[PET-OMat-S (machine-learned potential)] PtNiCu2Al4 (Pmm2), shear strain of +6.75% between the [001] and [010] directions: energy relative to the unstrained cell = 5.110 meV/atom, shear stress = 1.887 GPa